First-principles data

gaseous BH2(vinyl)⁺, doublet, cation of: vinylborane / ωB97X-D3(BJ) / shortest B-H distance (center to ligand) 1.188 Å / longest B-H distance (center to ligand) 1.201 Å / B-C distance (center to ligand) 1.538 Å / smallest C-B-H angle 114 degrees / largest C-B-H angle 123 degrees / H-B-H angle 123 degrees
gaseous BH2OCH(CH2N(CH3)2)(CH3) / PBE0-D3(BJ) / shortest B-H distance 1.210 Å / longest B-H distance 1.23 Å / B-O distance 1.45 Å / C-O distance 1.40 Å / shortest C-H distance 1.090 Å / longest C-H distance 1.10 Å
gaseous BH3(OMe2)⁺, doublet, cation of: (dimethyl ether)trihydridoboron / ωB97X-D3(BJ) / shortest B-H distance (center to ligand) 1.181 Å / longest B-H distance (center to ligand) 1.276 Å / B-O distance 1.452 Å / smallest H-B-H angle 63 degrees / largest H-B-H angle 121 degrees / smallest H-B-O angle 112 degrees
gaseous BH2(OH2)⁻, singlet, in loosely held pieces, anion of: aquadihydridoboron / ωB97X-D3(BJ) / shortest B-H distance 1.260 Å / B-O distance 1.290 Å
gaseous BH2(AsH3)⁻, singlet, rearranged, anion of: (arsine)dihydridoboron / ωB97X-D3(BJ) / shortest B-H distance 1.228 Å / B-As distance 2.105 Å